crystal	system	functional	remark	log₁₀ of the barrier-crossing rate (s⁻¹ per free site) from the gas phase at 25 °C and 1 Torr	log₁₀ of the barrier-crossing rate (s⁻¹ per free site) from the gas phase at 250 °C and 1 Torr	log₁₀ of the barrier-crossing rate (s⁻¹ per free site) from the gas phase at 600 °C and 1 Torr	log10(k/s⁻¹) for barrier crossing from the adsorbed state at 25 °C	log10(k/s⁻¹) for barrier crossing from the adsorbed state at 250 °C
Ge(100)-(2×1):H with one H per dimer atom	etch step (*Ge)2(*GeH)Ge• + CH3Cl(g) → (*Ge)2(*GeH)GeCl + CH3(g) (the dangling bond taking Cl from CH3Cl), periodic slab with a lateral area of 1.28 nm²	transition-state theory on rev-vdW-DF2//r2SCAN+rVV10	r2SCAN+rVV10 missed its lab check on barriers; semilocal DFT tends to lower or remove radicals' barriers	-0.1	1.5	2.7	5.9	8.8